DFT results

Q: What does r2SCAN+rVV10 give for PuBi3Tl3S8 [R-3m, no. 166]?
A: The magnetic moment is 0.00 μB/atom.

Task: estimate the r²SCAN result for Nb3CrSe6 [P1, no. 1].
Answer: magnetic moment 0.30 μB/atom